Calculated properties

* TlSe-type InGaSe<sub>2</sub>: r2SCAN+rVV10 average Bader volume of In 25.4 Å^3, average Bader volume of Ga 13.8 Å^3, average Bader volume of Se 30.6 Å^3
* Ti4Pd2Pt3 (space group C2/m): r²SCAN average volume per atom 15 Å3/atom
* rhombohedral LiBi<sub>2</sub>InO<sub>6</sub> (space group R3, #146): r²SCAN m* of holes parallel to the (001) plane 3.6 m_0, hole effective mass along [001] 1.8 m_0
* monoclinic Sr<sub>3</sub>Pt<sub>2</sub>Bi<sub>4</sub> (space group C2/m, #12): r2SCAN+rVV10 ΔE<sub>f</sub> -0.8 eV atom⁻¹
* tetragonal Pt<sub>6</sub>Cu<sub>2</sub>Al (space group P4<sub>2</sub>/mnm, #136): r²SCAN resistivity–mean free path product along the worst axis 14.5 ×10⁻¹⁶ Ω m²
* cubic HfZr<sub>6</sub>Zn (space group Pm-3, #200): r²SCAN interband part of Im ε(ω) at a photon energy of 0.5 eV 109, interband part of Im ε(ω) at a photon energy of 0.75 eV 74, interband part of Im ε(ω) at a photon energy of 1 eV 63, interband part of Im ε(ω) at a photon energy of 1.25 eV 47, interband part of Im ε(ω) at a photon energy of 1.5 eV 31, interband part of Im ε(ω) at a photon energy of 2 eV 24
* trigonal BaAsTeO<sub>6</sub> (space group P312, #149): r²SCAN resistivity–mean free path product along the worst axis 477 ×10⁻¹⁶ Ω m², charge-current spin polarization P<sub>j</sub> -43 %
* cubic Ti<sub>4</sub>Bi<sub>3</sub> (space group I-43d, #220): r²SCAN minimum Ti–Bi interatomic distance 2.93 Å